{"compound": "GeIrS", "space_group": "P21/c", "method": "r²SCAN", "root-mean-square displacement of germanium atoms along a at 298 K [Å]": 0.062, "u_rms(Ge) along b at 298 K [Å]": 0.059, "rms thermal displacement of Ge atoms parallel to c at 298 K [Å]": 0.059, "root-mean-square displacement of iridium atoms along a at 298 K [Å]": 0.054, "u_rms(Ir) along b at 298 K [Å]": 0.051, "rms thermal displacement of Ir atoms parallel to c at 298 K [Å]": 0.053}
{"compound": "CuGa3As2Te2", "space_group": "P-4m2", "method": "r2SCAN+rVV10", "rms thermal displacement of Cu atoms parallel to c at 298 K [Å]": 0.118, "rms vibrational amplitude of copper in a direction perpendicular to c at 298 K [Å]": 0.120, "rms thermal displacement of Ga atoms parallel to c at 298 K [Å]": 0.099, "rms vibrational amplitude of gallium in a direction perpendicular to c at 298 K [Å]": 0.097, "rms thermal displacement of As atoms parallel to c at 298 K [Å]": 0.092, "rms vibrational amplitude of arsenic in a direction perpendicular to c at 298 K [Å]": 0.088}
{"compound": "Ba2SrCaSb2O", "space_group": "Immm", "method": "r2SCAN+rVV10", "root-mean-square displacement of barium atoms along a at 298 K [Å]": 0.104, "u_rms(Ba) along b at 298 K [Å]": 0.102, "rms thermal displacement of Ba atoms parallel to c at 298 K [Å]": 0.114, "root-mean-square displacement of strontium atoms along a at 298 K [Å]": 0.095, "u_rms(Sr) along b at 298 K [Å]": 0.084, "rms thermal displacement of Sr atoms parallel to c at 298 K [Å]": 0.100}
{"compound": "Mg2Rh", "space_group": "I4/mmm", "method": "r²SCAN", "rms thermal displacement of Mg atoms parallel to c at 298 K [Å]": 0.101, "rms vibrational amplitude of magnesium in a direction perpendicular to c at 298 K [Å]": 0.091, "rms thermal displacement of Rh atoms parallel to c at 298 K [Å]": 0.113, "rms vibrational amplitude of rhodium in a direction perpendicular to c at 298 K [Å]": 0.074}
{"compound": "FeBO3", "space_group": "Pnma", "method": "r2SCAN+U", "root-mean-square displacement of iron atoms along a at 298 K [Å]": 0.064, "u_rms(Fe) along b at 298 K [Å]": 0.063, "rms thermal displacement of Fe atoms parallel to c at 298 K [Å]": 0.066, "root-mean-square displacement of boron atoms along a at 298 K [Å]": 0.072, "u_rms(B) along b at 298 K [Å]": 0.063, "rms thermal displacement of B atoms parallel to c at 298 K [Å]": 0.063}
{"compound": "CaSmCuO3Cl", "space_group": "P4/nmm", "method": "r²SCAN", "rms thermal displacement of Ca atoms parallel to c at 298 K [Å]": 0.102, "rms vibrational amplitude of calcium in a direction perpendicular to c at 298 K [Å]": 0.088, "rms thermal displacement of Sm atoms parallel to c at 298 K [Å]": 0.090, "rms vibrational amplitude of samarium in a direction perpendicular to c at 298 K [Å]": 0.071, "rms thermal displacement of Cu atoms parallel to c at 298 K [Å]": 0.093, "rms vibrational amplitude of copper in a direction perpendicular to c at 298 K [Å]": 0.060}
{"compound": "BaAg2ZnF8", "space_group": "P-1", "method": "r²SCAN", "root-mean-square displacement of silver atoms along a at 298 K [Å]": 0.120, "u_rms(Ag) along b at 298 K [Å]": 0.104, "rms thermal displacement of Ag atoms parallel to c at 298 K [Å]": 0.119, "root-mean-square displacement of barium atoms along a at 298 K [Å]": 0.110, "u_rms(Ba) along b at 298 K [Å]": 0.122, "rms thermal displacement of Ba atoms parallel to c at 298 K [Å]": 0.102}
{"compound": "CrB-type MnB", "method": "r²SCAN", "root-mean-square displacement of manganese atoms along a at 298 K [Å]": 0.053, "u_rms(Mn) along b at 298 K [Å]": 0.048, "rms thermal displacement of Mn atoms parallel to c at 298 K [Å]": 0.050, "root-mean-square displacement of boron atoms along a at 298 K [Å]": 0.063, "u_rms(B) along b at 298 K [Å]": 0.063, "rms thermal displacement of B atoms parallel to c at 298 K [Å]": 0.058}
{"compound": "Ca2Zn2P3", "space_group": "C2/m", "method": "r²SCAN", "root-mean-square displacement of phosphorus atoms along a at 298 K [Å]": 0.085, "u_rms(P) along b at 298 K [Å]": 0.087, "rms thermal displacement of P atoms parallel to c at 298 K [Å]": 0.081}
{"compound": "V2MoF8", "space_group": "C2/m", "method": "r2SCAN+U", "root-mean-square displacement of vanadium atoms along a at 298 K [Å]": 0.083, "u_rms(V) along b at 298 K [Å]": 0.079, "rms thermal displacement of V atoms parallel to c at 298 K [Å]": 0.077, "root-mean-square displacement of molybdenum atoms along a at 298 K [Å]": 0.078, "u_rms(Mo) along b at 298 K [Å]": 0.068, "rms thermal displacement of Mo atoms parallel to c at 298 K [Å]": 0.096}
{"compound": "LaYV2O8", "space_group": "I-4m2", "method": "r²SCAN", "rms thermal displacement of O atoms parallel to c at 298 K [Å]": 0.090, "rms vibrational amplitude of oxygen in a direction perpendicular to c at 298 K [Å]": 0.108}
{"compound": "LaB3O6", "space_group": "C2/c", "method": "r²SCAN", "root-mean-square displacement of oxygen atoms along a at 298 K [Å]": 0.093, "u_rms(O) along b at 298 K [Å]": 0.085, "rms thermal displacement of O atoms parallel to c at 298 K [Å]": 0.104}
{"compound": "ZnGa2O4", "space_group": "Imma", "method": "r²SCAN", "root-mean-square displacement of oxygen atoms along a at 298 K [Å]": 0.070, "u_rms(O) along b at 298 K [Å]": 0.068, "rms thermal displacement of O atoms parallel to c at 298 K [Å]": 0.068}
{"compound": "CrB-type NiB", "method": "r²SCAN", "root-mean-square displacement of nickel atoms along a at 298 K [Å]": 0.066, "u_rms(Ni) along b at 298 K [Å]": 0.057, "rms thermal displacement of Ni atoms parallel to c at 298 K [Å]": 0.068, "root-mean-square displacement of boron atoms along a at 298 K [Å]": 0.072, "u_rms(B) along b at 298 K [Å]": 0.066, "rms thermal displacement of B atoms parallel to c at 298 K [Å]": 0.063}
{"compound": "Sr3Ga3SbSi2O14", "space_group": "P321", "method": "r²SCAN", "rms thermal displacement of Si atoms parallel to c at 298 K [Å]": 0.071, "rms vibrational amplitude of silicon in a direction perpendicular to c at 298 K [Å]": 0.072, "rms thermal displacement of O atoms parallel to c at 298 K [Å]": 0.090, "rms vibrational amplitude of oxygen in a direction perpendicular to c at 298 K [Å]": 0.100}
{"compound": "CrHfTaO6", "space_group": "P4_2nm", "method": "r2SCAN+U", "rms thermal displacement of O atoms parallel to c at 298 K [Å]": 0.065, "rms vibrational amplitude of oxygen in a direction perpendicular to c at 298 K [Å]": 0.074}